Calculated properties

Ga5As4Sb (No. 8) | GFN1-xTB (tight binding) | mean atomic volume: 25 Å^3/atom